| compound | symmetry | system | functional | remark | result | experimental value |
|---|---|---|---|---|---|---|
| BaRh2Zn | R-3m | - | DFT (PBEsol) | doubtful | c-axis Drude plasma frequency 1.214 eV | - |
| BaSrPtI | No. 11 | - | hybrid DFT (HSE06) | - | volume per atom 35.8 Å³/atom | - |
| Ag<sub>2</sub>HgSiSe<sub>4</sub> | No. 31 | - | DFT (r2SCAN) | - | volume per atom 25.8 Å³/atom | - |
| ordered Cd<sub>0.8</sub>Zn<sub>0.2</sub>S<sub>0.8</sub>Te<sub>0.2</sub> | No. 119 | - | DFT (r2SCAN) | - | directional harmonic mean hole mass ⟨1/m<sub>h</sub>*⟩⁻¹ 0.553 mₑ | - |
| Cu<sub>2</sub>Ga<sub>3</sub> | No. 164 | - | LDA (VWN) | - | near-Fermi-level density of states (DOS, window half-width ≈ 0.2 eV) 0.385 states/eV per atom | - |
| HfTeH<sub>2</sub> | No. 160 | - | rev-vdW-DF2 | without LO-TO splitting | highest Γ-point phonon frequency 1276 1/cm | - |
| LaZn<sub>3</sub> | No. 59 | - | HSE12s | - | near-Fermi-level density of states (DOS, window half-width ≈ 0.2 eV) 0.622 states/eV per atom | - |
| ordered BeSe<sub>0.5</sub>S<sub>0.5</sub> | No. 65 | - | AFQMC | - | cohesion energy 4.264 eV atom⁻¹ | - |
| ZrNi<sub>2</sub>Si<sub>2</sub> | No. 139 | - | DFT (PBEsol) | without LO-TO splitting | highest Γ-point phonon frequency 501 1/cm | - |
| MgIrAgAl | No. 216 | - | MACE-MPA-0 (machine-learned potential) | - | longitudinal acoustic velocity (polycrystalline average) 4.420 km s⁻¹; shear sound speed (polycrystalline) 2.121 km s⁻¹; Debye temperature from elastic constants 284.9 K | - |
| AuAlS<sub>2</sub> | No. 122 | - | DFT (PBEsol) | - | formation energy -0.61 eV atom⁻¹ | - |
| ordered Ga<sub>0.25</sub>Al<sub>0.75</sub>Sb<sub>0.5</sub>As<sub>0.5</sub> | No. 25 | - | r2SCAN+D4 | - | formation energy -0.36 eV atom⁻¹ | - |
| BaYAgS<sub>2</sub>Se | No. 63 | - | hybrid DFT (HSE06) | - | unit-cell parameter a 4.147 Å; lattice parameter b 14.01 Å; cell parameter along the c axis 10.63 Å; mass density 5.134 g/cm3; average nearest-neighbor distance 2.688 Å | - |
| H<sub>4</sub>PbNCl<sub>3</sub> | No. 146 | under 12 GPa | DFT (PBEsol) | without LO-TO splitting | highest Γ-point phonon frequency 3136 1/cm | - |
| TiPd<sub>6</sub>In | No. 123 | - | DFT (r2SCAN) | - | calculated band gap 0.00 eV | - |
| HfNbCN | R3m | - | DFT (LDA) | - | volume per atom 11.1 Å³/atom | - |
| Fe9Zn2Cd | Cmmm | - | DFT (r2SCAN) | - | net magnetic moment μ 1.96 Bohr magnetons per atom | - |
| Sr2Au | I4/mmm | - | r2SCAN+SOC | - | formation energy -0.55 eV atom⁻¹ | - |
| ordered SnWS<sub>1.5</sub>Se<sub>2.5</sub> | No. 6 | - | rVV10 | - | G<sub>VRH</sub> 21.35 GPa; Hill-averaged Young's modulus 53.86 GPa; highest zone-center phonon frequency of the computed cell 298.2 1/cm; Poisson's ratio (Voigt–Reuss–Hill average) 0.262 | - |
| AgYGaSn | No. 47 | - | WC | - | near-Fermi-level density of states (DOS, window half-width ≈ 0.2 eV) 0.382 states/eV per atom; mean Fermi speed 7.533 10⁵ m/s | - |
| Mg<sub>3</sub>Rh<sub>2</sub>PdIn<sub>3</sub> | No. 189 | - | DFT (LDA) | - | near-Fermi-level density of states (DOS, window half-width ≈ 0.2 eV) 0.440 states/eV per atom | - |
| BaPt<sub>3</sub>Ni<sub>2</sub> | No. 191 | - | hybrid DFT (HSE06) | - | lowest Γ-point phonon frequency excluding acoustic modes (imaginary reported as negative) 82.28 1/cm | - |
| Sc<sub>2</sub>S<sub>2</sub>Se | No. 166 | - | DFT (LDA) | - | volume per atom 21.0 Å³/atom | - |
| Ra<sub>2</sub>MgCaSe<sub>4</sub> | No. 10 | - | DFT (PBEsol) | - | calculated band gap 1.67 eV | - |
| lithium niobate-type magnesium titanium trioxide | - | - | HSE06+BSE | - | ground-state direct-exciton binding energy 1.036 eV; photon energy of the first optically allowed exciton resonance 4.307 eV; real part of the complex refractive index at 589 nm with excitonic effects 2.239 | MgTiO3 (geikielite (hexagonal), R-3): refractive index 2.19 (mean index) |
| A15 V<sub>3</sub>Sb | No. 223 | - | optB88-vdW | - | near-Fermi-level density of states (DOS, window half-width ≈ 0.2 eV) 0.670 states/eV per atom | - |
| Sr<sub>5</sub>LaMg<sub>2</sub>Ag<sub>4</sub> | No. 139 | - | DFT (PBEsol) | without LO-TO splitting | highest Γ-point phonon frequency 168 1/cm | - |
| AlAsSnSe | No. 156 | - | mTASK | - | calculated band gap 1.97 eV | - |
| Ta<sub>4</sub>N<sub>3</sub> | No. 139 | under uniaxial strain of +2.4% in the [001] direction | TM | - | calculated band gap 0.00 eV | - |
| MoHfTaC<sub>3</sub> | No. 44 | - | PET-OMAD-S (machine-learned potential) | - | G<sub>VRH</sub> 131.5 GPa; Hill-averaged Young's modulus 341.9 GPa; Poisson's ratio (Voigt–Reuss–Hill average) 0.300; longitudinal acoustic velocity (polycrystalline average) 6.117 km s⁻¹; shear sound speed (polycrystalline) 3.269 km s⁻¹; Debye temperature from elastic constants 488.0 K | - |
| ordered SnPtS<sub>2</sub>Te<sub>0.5</sub>Se<sub>1.5</sub> | No. 8 | - | r2SCAN+D3(BJ) | - | mass density 6.614 g/cm3; average nearest-neighbor distance 2.484 Å; unit-cell parameter a 11.75 Å; lattice parameter b 7.469 Å; cell parameter along the c axis 8.514 Å; ∠(a, c) of the conventional cell 131.2 degrees | - |
| AgHg<sub>2</sub>InSe<sub>4</sub> | No. 121 | -1% (001) biaxial strain | PET-MAD-S 1.6 (machine-learned potential) | - | energy relative to the unstrained structure 0.576 meV per atom; mean in-plane stress σ<sub>∥</sub> (positive = tensile) -0.320 GPa | - |